Calculated properties

thermally driven ALD of molybdenum on Mo(110) with [Mo(η5-C5H5)(CO)2(NO)] in the first half-cycle and H2 in the second (doses: 10 Pa for 2 s then 100 Pa for 10 s, with 5 s purges) was studied in a mean-field microkinetic model on RPBE//rev-vdW-DF2 (worse than guessing on published processes) (remark: this model missed its lab check; the model has no sink for the precursor's carbon, so any that stays limits growth; no growth of Mo; that may be false, as this functional puts deposition too far uphill), where its net number of Mo atoms deposited per unit area per cycle at 400 °C equals 0.00 atoms/nm².